BeMg3SeTe2S (Cm) / PET-OMat-S (machine-learned potential) (remark: doubtful: the cell and its end members may not have kept one structure) / E_mix (ref. BeMg3SeTe3 and BeMg3SeS3, both Cm) 86.47 meV per atom